| Formula | Case | Functional | Remark | Result |
|---|---|---|---|---|
| two-atom system of uncharged C and Xe in free space | lowest state found, head-on (180° c.m. scattering), c.m. energies | scalar-relativistic r2SCAN | not checked against measurements | classical turning point at 1000 eV 0.440 angstrom; classical turning point at 3000 eV 0.2775 angstrom |
| two-atom system of uncharged Se and La in free space | lowest state found, head-on (180° c.m. scattering), c.m. energies | scalar-relativistic PBE0 | not checked against measurements | classical turning point at 1 eV 1.906 angstrom; classical turning point at 3 eV 1.850 angstrom; classical turning point at 10 eV 1.711 angstrom; classical turning point at 30 eV 1.503 angstrom; classical turning point at 100 eV 1.208 angstrom; classical turning point at 300 eV 0.932 angstrom |
| two-atom system of uncharged Y and Pb in free space | lowest state found, head-on (180° c.m. scattering), c.m. energies | scalar-relativistic ωB97M-V | not checked against measurements | classical turning point at 300 eV 0.991 angstrom; classical turning point at 1000 eV 0.738 angstrom; classical turning point at 3000 eV 0.535 angstrom |
| two-atom system of uncharged Zr and Ta in free space | lowest state found, head-on (180° c.m. scattering), c.m. energies | scalar-relativistic MP2 | not checked against measurements; lacks spin-orbit coupling, which matters here | classical turning point at 100 eV 1.153 angstrom |